Simulation summary

1. Ta$_2$O$_5$ (amorphous), reaction Ta-O + NH3 → Ta-NH2 + H-O of one molecule with one Ta-O bond, at one 2.04 Å bond picked for a low transition state, with the attacked Ta bonded to 6 O, and the leaving O to 2 Ta at an angle of 110° to the bond, at the transition state: r²SCAN+rVV10 (remark: a learned potential made the glass; other bonds change too; the attacked bond doesn't fully break) Bader effective charge of the Ta being attacked 2.97 e, partial charge (Bader) on the leaving O -1.26 e, Bader charge on the N atom of the molecule -1.32 e, Bader charge on the transferred H atom 0.66 e